Relaxed structures from a DFT study of Bi on As's site at the As core of the Frank partial of vacancy type in GaAs (F-43m)

They can include metastable forms and reference structures, such as a clean host or a free molecule. Learned potentials proposed many of the starting structures, and made any amorphous part.

The defect in the dipole's cell (As307BiGa308), relaxed in r2SCAN:
616
Lattice="21.3215 -21.2769 -1.8854 20.0624 21.2769 1.9412 0 0 16.0337" pbc="T T T"
Ga 26.289 -11.041 0.029
As 26.293 -8.583 0.033
Ga 28.539 -7.613 0.008
As 33.068 -7.447 0.032
Ga 7.867 -6.641 0.043
As 28.513 -5.204 0.023
Ga 24.01 -4.544 0.041
As 7.915 -4.172 0.032
Ga 30.555 -3.876 0.036
As 35.28 -3.733 0.05
Ga 10.278 -3.62 -0.03
Ga 3.352 -2.956 0.031
As 24.102 -2.11 0.038
Ga 29.54 -1.696 0.035
Ga 26.364 -1.223 0.022
As 3.494 -0.471 0.044
As 37.709 -0.355 0.05
As 19.104 -18.343 0.092
Ga 21.49 -17.581 0.095
As 21.582 -15.118 0.073
Ga 23.938 -14.338 0.061
Ga 16.946 -14.103 0.078
As 23.97 -11.875 0.05
As 17.002 -11.638 0.071
Ga 19.348 -10.952 0.065
Ga 12.431 -10.405 0.078
As 19.382 -8.504 0.062
As 12.446 -7.951 0.09
Ga 21.702 -7.756 0.052
Ga 14.815 -7.397 0.058
Ga 35.273 -6.258 0.051
As 21.711 -5.311 0.052
As 14.85 -4.967 0.058
Ga 17.199 -4.349 0.058
Ga 37.638 -2.85 0.055
As 17.26 -1.936 0.07
Ga 19.565 -1.175 0.063
Ga 12.701 -0.601 0.092
Ga 14.946 2.113 0.218
As 12.589 1.731 0.868
Ga 9.466 7.577 1.781
As 7.357 6.182 1.937
As 14.067 7.697 1.895
As 9.533 10.036 1.874
As 16.305 11.03 1.946
Ga 11.684 11.342 1.912
Ga 27.458 -14.291 2.034
As 27.475 -11.788 2.04
Ga 29.687 -10.621 2.015
As 29.762 -8.157 2.031
Ga 25.152 -7.767 2.04
Ga 31.892 -6.777 2.04
As 25.152 -5.316 2.041
Ga 27.411 -4.385 2.027
As 31.889 -4.267 2.04
As 4.506 -3.831 2.033
Ga 6.894 -3.167 2.034
Ga 34.056 -2.932 2.047
As 27.726 -1.954 2.03
Ga 22.995 -1.248 2.046
As 7.171 -0.654 2.025
As 34.066 -0.305 2.041
Ga 4.811 0.317 2.022
Ga 31.874 0.993 2.03
As 22.991 1.179 2.043
Ga 25.298 1.956 2.031
As 4.965 2.818 2.012
As 32.157 3.476 2.021
Ga 7.372 3.604 2.02
Ga 34.541 4.031 2.024
As 25.308 4.362 2.02
As 18.586 4.525 2.013
Ga 27.652 4.928 2.019
Ga 13.896 5.31 1.972
Ga 20.865 5.305 2.003
As 34.651 6.517 2.013
As 27.727 7.361 2.004
As 20.853 7.748 1.991
Ga 30.105 7.864 2.007
Ga 23.166 8.485 1.994
Ga 16.334 8.586 1.954
As 30.125 10.321 1.999
As 23.192 10.928 1.981
Ga 25.531 11.607 1.988
Ga 18.612 11.871 1.962
As 25.564 14.054 1.978
As 18.636 14.326 1.953
Ga 20.977 15.107 1.965
As 21.043 17.566 1.958
As 22.677 -18.408 2.103
Ga 17.936 -17.491 2.094
As 25.117 -15.148 2.067
As 18.062 -15.013 2.081
Ga 20.423 -14.279 2.078
As 20.48 -11.816 2.068
As 13.548 -11.337 2.071
Ga 22.816 -11.046 2.057
Ga 15.9 -10.719 2.074
As 22.843 -8.588 2.053
As 15.924 -8.27 2.074
As 8.959 -7.569 2.055
Ga 18.272 -7.629 2.067
Ga 11.308 -6.967 2.065
As 18.298 -5.194 2.07
As 11.323 -4.484 2.072
Ga 20.61 -4.456 2.058
Ga 13.734 -4.125 2.064
As 20.689 -2.019 2.06
As 13.713 -1.732 2.067
Ga 16.099 -1.114 2.057
Ga 38.95 0.454 2.052
As 16.264 1.27 2.066
Ga 18.521 2.091 2.066
As 11.519 4.743 2.504
As 12.708 1.45 3.379
As 10.831 6.879 3.661
Ga 12.882 8.269 3.902
As 12.888 10.708 3.923
As 15.147 14.25 3.943
As 17.502 17.599 3.948
As 19.967 20.876 3.949
Ga 26.276 -11.04 4.045
As 26.284 -8.58 4.046
As 12.449 -7.939 4.046
Ga 28.515 -7.58 4.027
As 33.073 -7.461 4.041
As 28.5 -5.181 4.038
Ga 24.013 -4.545 4.048
Ga 30.553 -3.872 4.04
As 35.28 -3.734 4.049
Ga 3.353 -2.959 4.029
Ga 29.538 -1.693 4.017
Ga 26.366 -1.228 4.044
As 3.499 -0.476 4.001
Ga 1.161 0.396 3.996
As 30.535 0.501 4.039
Ga 35.359 0.516 4.036
As 26.399 1.153 4.044
Ga 15.025 1.926 4.028
Ga 21.864 2.021 4.047
As 8.556 2.612 4.048
As 35.617 3.047 4.032
Ga 3.745 3.651 3.996
As 28.739 4.118 4.043
As 21.924 4.456 4.035
Ga 31.126 4.48 4.038
Ga 24.229 5.194 4.041
Ga 17.624 5.428 4.039
As 31.212 6.937 4.017
Ga 33.575 7.48 4.02
As 24.275 7.625 4
As 17.471 7.838 3.986
Ga 26.614 8.277 3.987
Ga 19.764 8.626 3.997
As 26.643 10.711 3.986
As 19.764 11.065 3.975
Ga 29.017 11.249 4
Ga 15.128 11.771 3.951
Ga 22.089 11.813 3.983
As 22.126 14.265 3.972
Ga 24.478 14.975 3.983
Ga 17.465 15.13 3.956
Ga 19.87 18.399 3.958
As 19.105 -18.344 4.102
Ga 21.491 -17.584 4.107
As 21.58 -15.121 4.085
Ga 23.936 -14.342 4.075
Ga 16.944 -14.108 4.083
As 23.962 -11.878 4.063
As 17.002 -11.643 4.075
Ga 19.348 -10.954 4.072
Ga 12.438 -10.393 4.06
As 19.383 -8.505 4.069
Ga 21.704 -7.757 4.059
Ga 14.814 -7.375 4.085
Ga 7.856 -6.641 4.059
Ga 35.274 -6.261 4.056
As 21.713 -5.312 4.06
As 14.84 -4.939 4.094
Ga 17.192 -4.334 4.075
As 7.894 -4.171 4.063
Ga 37.638 -2.849 4.063
As 24.103 -2.111 4.052
As 17.247 -1.916 4.066
Ga 19.558 -1.171 4.055
Ga 12.69 -0.827 4.13
As 37.708 -0.353 4.054
As 19.565 1.261 4.089
Bi 15.182 4.516 4.096
Ga 10.262 -3.655 4.181
Ga 8.245 0.11 4.151
Ga 11.037 3.095 4.255
As 10.338 -1.241 4.828
Ga 28.613 1.829 4.8
Ga 9.55 7.328 5.792
As 9.599 9.879 5.833
As 7.342 6.144 5.904
Ga 11.684 11.318 5.924
As 27.489 -11.804 6.037
Ga 29.715 -10.664 5.957
As 29.774 -8.185 6.003
Ga 31.889 -6.773 6.036
Ga 27.409 -4.376 6.045
As 31.888 -4.26 6.044
As 4.467 -3.851 6.043
As 27.744 -1.948 6.043
As 34.126 -0.334 6.049
Ga 4.662 0.337 6.032
Ga 31.934 0.873 6.04
As 22.945 1.168 6.049
Ga 25.224 1.915 6.038
As 4.945 2.819 6
As 32.155 3.413 6.03
Ga 7.368 3.595 6.019
Ga 34.527 4.022 6.034
As 25.349 4.343 6.028
Ga 27.677 5.063 6.024
As 34.649 6.509 6.026
As 27.713 7.46 6.012
As 13.964 7.559 5.966
As 20.865 7.738 5.998
Ga 30.108 7.884 6.015
Ga 16.243 8.516 5.986
Ga 23.175 8.485 6.004
As 30.133 10.336 6.008
As 23.192 10.926 5.989
As 16.279 10.982 5.963
Ga 25.535 11.585 5.997
Ga 18.59 11.848 5.976
As 25.561 14.038 5.99
As 18.626 14.31 5.964
Ga 20.969 15.098 5.973
As 21.042 17.56 5.963
As 22.687 -18.407 6.115
Ga 17.934 -17.49 6.102
As 25.133 -15.149 6.076
As 18.059 -15.011 6.09
Ga 20.419 -14.278 6.086
Ga 27.489 -14.312 6.05
As 20.478 -11.815 6.077
As 13.538 -11.317 6.078
Ga 22.812 -11.043 6.067
Ga 15.898 -10.732 6.079
As 22.841 -8.585 6.064
As 15.926 -8.288 6.077
Ga 25.149 -7.762 6.051
As 8.972 -7.576 6.062
Ga 18.27 -7.634 6.075
Ga 11.358 -7.097 6.079
As 25.152 -5.311 6.053
As 18.293 -5.2 6.077
As 11.409 -4.671 6.088
Ga 20.605 -4.462 6.065
Ga 13.745 -4.02 6.103
Ga 6.834 -3.171 6.064
Ga 34.071 -2.947 6.053
As 20.661 -2.028 6.067
As 13.855 -1.578 6.141
Ga 22.972 -1.259 6.053
Ga 16.215 -1.073 6.107
As 6.919 -0.641 6.085
Ga 38.958 0.452 6.059
Ga 18.39 2.107 6.072
As 18.557 4.537 6.09
Ga 20.849 5.293 6.061
As 16.069 1.322 6.154
Ga 13.788 5.127 6.228
As 12.055 3.433 6.426
Ga 28.614 1.832 7.273
As 10.376 -1.195 7.351
As 10.696 6.869 7.851
As 12.864 10.698 7.948
Ga 26.287 -11.04 8.044
As 26.292 -8.582 8.048
Ga 28.538 -7.611 8.023
As 28.514 -5.203 8.037
As 7.913 -4.174 8.05
Ga 30.554 -3.872 8.047
Ga 10.277 -3.624 7.991
Ga 3.351 -2.958 8.048
Ga 29.537 -1.693 8.048
Ga 26.364 -1.223 8.037
Ga 8.322 0.2 7.969
Ga 1.157 0.397 8.036
As 30.533 0.502 8.038
As 26.4 1.157 8.033
As 35.617 3.045 8.038
Ga 3.763 3.651 8.006
As 28.739 4.126 8.012
Ga 31.127 4.481 8.018
Ga 24.246 5.193 8.022
As 31.212 6.939 8.018
Ga 33.572 7.495 8.024
As 24.275 7.623 8.014
As 17.446 7.784 7.983
Ga 12.807 8.244 7.958
Ga 26.614 8.274 8.034
Ga 19.743 8.585 7.99
As 26.64 10.707 8.013
As 19.748 11.032 7.98
Ga 29.012 11.246 8.011
Ga 15.109 11.768 7.959
Ga 22.074 11.793 7.99
As 22.11 14.247 7.981
As 15.141 14.252 7.953
Ga 24.459 14.957 7.988
Ga 17.462 15.131 7.964
As 17.504 17.602 7.956
Ga 19.877 18.403 7.965
As 19.992 20.88 7.957
As 19.103 -18.343 8.108
Ga 21.488 -17.58 8.11
As 21.581 -15.118 8.089
Ga 23.937 -14.338 8.077
Ga 16.946 -14.103 8.094
As 23.969 -11.875 8.066
As 17.002 -11.638 8.087
Ga 19.348 -10.952 8.081
Ga 12.431 -10.406 8.095
As 19.382 -8.503 8.079
As 12.447 -7.952 8.108
Ga 21.703 -7.756 8.069
Ga 14.815 -7.395 8.077
As 33.062 -7.433 8.053
Ga 7.864 -6.643 8.061
Ga 35.272 -6.253 8.069
As 21.711 -5.311 8.069
As 14.849 -4.965 8.08
Ga 24.011 -4.544 8.057
Ga 17.198 -4.348 8.09
As 35.28 -3.729 8.067
Ga 37.638 -2.849 8.072
As 24.103 -2.11 8.054
As 17.256 -1.934 8.121
Ga 19.563 -1.175 8.085
Ga 12.701 -0.602 8.11
As 3.493 -0.473 8.06
As 37.71 -0.354 8.066
Ga 35.36 0.515 8.061
As 19.568 1.258 8.051
Ga 21.867 2.014 8.056
As 8.553 2.812 8.058
As 21.949 4.447 8.055
Ga 17.388 5.356 8.075
Ga 14.948 2.107 8.234
Ga 10.677 4.358 8.189
As 15.111 4.515 8.158
As 12.594 1.73 8.888
Ga 9.462 7.577 9.808
As 14.084 7.657 9.942
As 9.529 10.037 9.895
Ga 11.674 11.36 9.938
Ga 29.68 -10.614 10.031
As 29.76 -8.15 10.047
Ga 27.412 -4.385 10.042
As 4.502 -3.837 10.05
As 27.728 -1.954 10.045
As 7.164 -0.657 10.044
Ga 4.805 0.315 10.04
Ga 31.874 0.994 10.047
Ga 25.299 1.954 10.049
As 4.952 2.817 10.033
As 32.159 3.476 10.037
Ga 7.353 3.603 10.044
Ga 34.542 4.031 10.04
As 25.314 4.36 10.044
Ga 27.656 4.928 10.039
Ga 20.828 5.303 10.042
As 7.352 6.183 9.959
As 34.652 6.518 10.03
As 27.728 7.361 10.022
As 20.846 7.743 10.008
Ga 30.106 7.864 10.025
Ga 23.161 8.48 10.013
Ga 16.33 8.586 9.98
As 30.125 10.321 10.016
As 23.187 10.924 9.998
As 16.304 11.028 9.966
Ga 25.527 11.604 10.005
Ga 18.611 11.866 9.98
As 25.561 14.051 9.995
As 18.635 14.322 9.971
Ga 20.975 15.104 9.983
As 21.043 17.563 9.976
As 22.67 -18.408 10.12
Ga 17.936 -17.491 10.111
As 25.112 -15.148 10.085
As 18.062 -15.013 10.098
Ga 20.423 -14.28 10.095
Ga 27.453 -14.289 10.054
As 20.481 -11.818 10.084
As 27.471 -11.787 10.057
As 13.549 -11.337 10.089
Ga 22.816 -11.046 10.073
Ga 15.901 -10.719 10.091
As 22.844 -8.588 10.07
As 15.925 -8.27 10.092
Ga 25.153 -7.767 10.056
As 8.959 -7.568 10.072
Ga 18.274 -7.632 10.087
Ga 11.309 -6.967 10.082
Ga 31.884 -6.758 10.056
As 25.154 -5.316 10.057
As 18.301 -5.198 10.093
As 11.325 -4.484 10.09
Ga 20.611 -4.457 10.076
As 31.885 -4.251 10.056
Ga 13.734 -4.118 10.085
Ga 6.891 -3.17 10.052
Ga 34.056 -2.926 10.063
As 20.692 -2.019 10.078
As 13.707 -1.722 10.092
Ga 22.998 -1.25 10.064
Ga 16.085 -1.082 10.1
As 34.067 -0.302 10.057
Ga 38.95 0.455 10.068
As 22.992 1.177 10.062
As 16.255 1.311 10.109
Ga 18.521 2.093 10.077
As 18.538 4.524 10.056
Ga 13.989 5.262 10.164
As 11.56 4.75 10.563
As 12.744 1.497 11.406
As 10.842 6.892 11.682
Ga 12.891 8.29 11.922
As 12.885 10.724 11.939
Ga 28.513 -7.577 12.044
Ga 3.351 -2.962 12.046
Ga 29.537 -1.691 12.034
As 3.496 -0.478 12.019
Ga 1.158 0.396 12.014
Ga 15.041 2.108 12.046
As 35.617 3.048 12.049
Ga 3.735 3.651 12.015
As 31.213 6.937 12.034
Ga 33.577 7.48 12.037
As 24.274 7.623 12.017
As 17.436 7.781 12.002
Ga 26.614 8.276 12.004
Ga 19.734 8.586 12.013
As 26.642 10.71 12.003
As 19.748 11.035 11.991
Ga 29.017 11.249 12.017
Ga 15.127 11.778 11.968
Ga 22.074 11.796 12
As 15.146 14.255 11.959
As 22.119 14.253 11.989
Ga 24.472 14.967 12
Ga 17.465 15.131 11.973
As 17.501 17.6 11.965
Ga 19.87 18.399 11.974
As 19.966 20.876 11.966
As 19.104 -18.344 12.12
Ga 21.489 -17.584 12.126
As 21.578 -15.121 12.103
Ga 23.933 -14.342 12.093
Ga 16.944 -14.109 12.1
As 23.961 -11.877 12.081
As 17.003 -11.645 12.092
Ga 19.35 -10.958 12.089
Ga 26.274 -11.039 12.063
Ga 12.438 -10.393 12.077
As 26.283 -8.579 12.064
As 19.386 -8.51 12.086
As 12.45 -7.939 12.063
Ga 21.706 -7.759 12.076
Ga 14.815 -7.374 12.101
As 33.067 -7.445 12.053
Ga 7.858 -6.638 12.076
Ga 35.273 -6.255 12.072
As 21.716 -5.314 12.077
As 28.5 -5.18 12.055
As 14.841 -4.937 12.111
Ga 24.017 -4.548 12.065
Ga 17.192 -4.331 12.093
As 7.9 -4.166 12.08
Ga 30.552 -3.87 12.061
As 35.28 -3.73 12.065
Ga 37.638 -2.848 12.079
As 24.108 -2.114 12.068
As 17.249 -1.912 12.083
Ga 19.561 -1.168 12.071
Ga 26.37 -1.229 12.061
As 37.708 -0.352 12.071
As 30.536 0.501 12.056
Ga 35.359 0.517 12.054
As 26.401 1.151 12.061
As 19.561 1.263 12.107
Ga 21.861 2.018 12.065
As 8.546 2.61 12.064
As 28.746 4.117 12.059
As 15.174 4.502 12.104
As 21.919 4.452 12.052
Ga 31.131 4.479 12.055
Ga 24.226 5.193 12.058
Ga 17.435 5.348 12.061
Ga 10.268 -3.645 12.195
Ga 12.707 -0.789 12.152
Ga 8.242 0.108 12.166
Ga 11.022 3.088 12.271
As 10.35 -1.225 12.832
Ga 28.615 1.829 12.817
Ga 9.549 7.337 13.804
As 9.594 9.888 13.846
As 7.343 6.146 13.918
Ga 11.674 11.339 13.931
Ga 29.714 -10.66 13.973
As 29.774 -8.182 14.021
Ga 4.66 0.336 14.047
As 4.94 2.819 14.015
As 32.156 3.412 14.048
Ga 7.36 3.596 14.032
As 25.355 4.342 14.038
Ga 27.681 5.063 14.038
As 34.65 6.509 14.044
As 13.987 7.532 13.952
As 27.714 7.46 14.028
As 20.859 7.735 14.014
Ga 30.109 7.884 14.032
Ga 16.244 8.52 13.993
Ga 23.171 8.482 14.019
As 30.134 10.337 14.024
As 23.189 10.923 14.006
As 16.28 10.983 13.977
Ga 25.533 11.585 14.013
Ga 18.59 11.844 13.991
As 25.561 14.038 14.007
As 18.626 14.307 13.98
Ga 20.968 15.096 13.989
As 21.04 17.558 13.979
As 22.688 -18.407 14.133
Ga 17.933 -17.49 14.12
As 25.133 -15.149 14.093
As 18.059 -15.011 14.108
Ga 20.419 -14.279 14.104
Ga 27.49 -14.312 14.065
As 20.478 -11.817 14.096
As 27.489 -11.804 14.053
As 13.538 -11.317 14.095
Ga 22.812 -11.044 14.085
Ga 15.899 -10.733 14.096
As 22.842 -8.586 14.082
As 15.927 -8.29 14.092
Ga 25.15 -7.762 14.069
As 8.974 -7.574 14.078
Ga 18.272 -7.638 14.089
Ga 11.359 -7.094 14.094
Ga 31.89 -6.773 14.056
As 25.153 -5.312 14.071
As 18.298 -5.207 14.087
As 11.411 -4.666 14.102
Ga 20.607 -4.463 14.08
Ga 27.41 -4.377 14.064
As 31.888 -4.26 14.064
Ga 13.747 -4.016 14.117
As 4.467 -3.851 14.059
Ga 6.834 -3.171 14.081
Ga 34.071 -2.947 14.072
As 20.666 -2.028 14.08
As 27.745 -1.948 14.064
Ga 22.976 -1.261 14.069
Ga 16.206 -1.039 14.102
As 6.918 -0.642 14.1
As 34.127 -0.335 14.066
Ga 38.958 0.452 14.077
Ga 31.934 0.872 14.058
As 22.946 1.166 14.065
Ga 25.225 1.914 14.054
Ga 18.388 2.108 14.096
Ga 34.528 4.021 14.052
As 18.513 4.535 14.085
Ga 13.892 5.08 14.064
Ga 20.814 5.293 14.056
As 13.857 -1.571 14.158
As 16.056 1.364 14.153
As 12.097 3.443 14.405
Ga 28.614 1.831 15.29
As 10.379 -1.19 15.358
As 10.703 6.879 15.856
Ga 12.813 8.25 15.929
As 12.865 10.702 15.937
Ga 8.326 0.201 15.978
As 26.4 1.157 16.05
Ga 3.765 3.651 16.023
As 28.739 4.125 16.028
As 21.95 4.448 16.04
Ga 31.127 4.481 16.035
Ga 24.247 5.194 16.023
As 31.212 6.939 16.035
Ga 33.572 7.495 16.041
As 24.275 7.624 16.027
As 17.448 7.785 15.993
Ga 26.614 8.275 16.049
Ga 19.745 8.586 16.008
As 26.641 10.708 16.028
As 19.749 11.033 15.997
Ga 29.013 11.248 16.027
Ga 15.11 11.769 15.97
Ga 22.074 11.794 16.007
As 22.11 14.248 15.997
As 15.141 14.253 15.966
Ga 24.46 14.957 16.004
Ga 17.463 15.132 15.979
As 17.504 17.602 15.972
Ga 19.877 18.403 15.982
As 19.992 20.88 15.974
Ga 1.158 0.398 16.053
As 30.533 0.501 16.056
Ga 35.36 0.514 16.079
As 19.568 1.258 16.07
Ga 21.867 2.014 16.07
As 8.563 2.811 16.055
As 35.617 3.044 16.057
As 15.114 4.517 16.081
Ga 17.39 5.357 16.091
Ga 10.686 4.361 16.159
